trigonal SnHgS$_2$ [P3m1] was studied in PET-OMat-S (machine-learned potential), where its formation energy from the elements equals -0.3 eV per atom.